With r2SCAN, we obtain for Au₃SiP₇ (space group P2₁/m) a PDOS(EF) of gold 5d orbitals per eV per atom of Au of 0.014, a PDOS(EF) of silicon 3p orbitals per eV per atom of Si of 0.005 and a PDOS(EF) of phosphorus 3p orbitals per eV per atom of P of 0.018.
With r2SCAN, we obtain for Y₄Pt₃Ga (space group Pmm2) a PDOS(EF) of yttrium 4d orbitals per eV per atom of Y of 0.80, a PDOS(EF) of platinum 5d orbitals per eV per atom of Pt of 0.13, a PDOS(EF) of gallium 4s orbitals per eV per atom of Ga of 0.027 and a PDOS(EF) of gallium 4p orbitals per eV per atom of Ga of 0.60.
Calculations on V₁₃Mo₃ (space group Amm2) with r2SCAN yield a PDOS(EF) of vanadium 3d orbitals per eV per atom of V of 1.22 and a PDOS(EF) of molybdenum 4d orbitals per eV per atom of Mo of 0.42.
With r2SCAN, we obtain for Sr₃TiIrO₇ (space group I4mm) a PDOS(EF) of strontium 4d orbitals per eV per atom of Sr of 0.022, a PDOS(EF) of titanium 3d orbitals per eV per atom of Ti of 0.004, a PDOS(EF) of iridium 5d orbitals per eV per atom of Ir of 1.09 and a PDOS(EF) of oxygen 2p orbitals per eV per atom of O of 0.10.
Calculations on MgRu₆P₄ (space group P6̄m2) with r2SCAN yield a PDOS(EF) of ruthenium 4d orbitals per eV per atom of Ru of 0.55 and a PDOS(EF) of phosphorus 3p orbitals per eV per atom of P of 0.12.
Calculations on Y₂Pt₄Al₃Si (space group P4̄m2) with r2SCAN yield a PDOS(EF) of yttrium 4d orbitals per eV per atom of Y of 0.57, a PDOS(EF) of platinum 5d orbitals per eV per atom of Pt of 0.16, a PDOS(EF) of aluminum 3p orbitals per eV per atom of Al of 0.31 and a PDOS(EF) of silicon 3p orbitals per eV per atom of Si of 0.16.
With r2SCAN, we obtain for Ca₂IrZn₇ (space group P4̄m2) a PDOS(EF) of calcium 3d orbitals per eV per atom of Ca of 0.43, a PDOS(EF) of iridium 5d orbitals per eV per atom of Ir of 0.49 and a PDOS(EF) of zinc 3d orbitals per eV per atom of Zn of 0.008.
With r2SCAN, we obtain for SrPd₂SbAs (space group P4/nmm) a PDOS(EF) of strontium 4d orbitals per eV per atom of Sr of 0.33, a PDOS(EF) of palladium 4d orbitals per eV per atom of Pd of 0.32, a PDOS(EF) of antimony 5s orbitals per eV per atom of Sb of 0.026, a PDOS(EF) of antimony 5p orbitals per eV per atom of Sb of 0.57, a PDOS(EF) of arsenic 4s orbitals per eV per atom of As of 0.061 and a PDOS(EF) of arsenic 4p orbitals per eV per atom of As of 0.45.
Calculations on GaOsO4 (space group I41md) with r2SCAN yield a PDOS(EF) of gallium 4s orbitals per eV per atom of Ga of 0.006, a PDOS(EF) of gallium 4p orbitals per eV per atom of Ga of 0.00, a PDOS(EF) of osmium 5d orbitals per eV per atom of Os of 0.11 and a PDOS(EF) of oxygen 2p orbitals per eV per atom of O of 0.018.
With r2SCAN, we obtain for Ho₂Al₃Ge₄ (space group Cmce) a PDOS(EF) of holmium 5d orbitals per eV per atom of Ho of 0.34, a PDOS(EF) of aluminum 3p orbitals per eV per atom of Al of 0.11, a PDOS(EF) of germanium 4s orbitals per eV per atom of Ge of 0.033 and a PDOS(EF) of germanium 4p orbitals per eV per atom of Ge of 0.14.
With r2SCAN, we obtain for AgCoSe₂ (space group C2/m) a PDOS(EF) of silver 4d orbitals per eV per atom of Ag of 0.005, a PDOS(EF) of cobalt 3d orbitals per eV per atom of Co of 0.042 and a PDOS(EF) of selenium 4p orbitals per eV per atom of Se of 0.059.
With r2SCAN, we obtain for ZrRh (space group Cmcm) a PDOS(EF) of zirconium 4d orbitals per eV per atom of Zr of 0.83 and a PDOS(EF) of rhodium 4d orbitals per eV per atom of Rh of 0.29.
Calculations on LaRu₂In₂B (space group P4/mmm) with r2SCAN yield a PDOS(EF) of lanthanum 5d orbitals per eV per atom of La of 0.41, a PDOS(EF) of lanthanum 4f orbitals per eV per atom of La of 0.062, a PDOS(EF) of ruthenium 4d orbitals per eV per atom of Ru of 0.44, a PDOS(EF) of indium 5s orbitals per eV per atom of In of 0.027, a PDOS(EF) of indium 5p orbitals per eV per atom of In of 0.16 and a PDOS(EF) of boron 2p orbitals per eV per atom of B of 0.053.
Calculations on MgRh2In2 (space group P4/mbm) with r2SCAN yield a PDOS(EF) of rhodium 4d orbitals per eV per atom of Rh of 0.43, a PDOS(EF) of indium 5s orbitals per eV per atom of In of 0.026 and a PDOS(EF) of indium 5p orbitals per eV per atom of In of 0.30.
Calculations on ordered Mg₁.₅Zn₄.₅Cu (space group Immm) with r2SCAN yield a PDOS(EF) of copper 3d orbitals per eV per atom of Cu of 0.064 and a PDOS(EF) of zinc 3d orbitals per eV per atom of Zn of 0.005.
Calculations on CaPdGa₂Si (space group Cmcm) with r2SCAN yield a PDOS(EF) of calcium 3d orbitals per eV per atom of Ca of 0.22, a PDOS(EF) of palladium 4d orbitals per eV per atom of Pd of 0.20, a PDOS(EF) of gallium 4s orbitals per eV per atom of Ga of 0.071, a PDOS(EF) of gallium 4p orbitals per eV per atom of Ga of 0.25 and a PDOS(EF) of silicon 3p orbitals per eV per atom of Si of 0.28.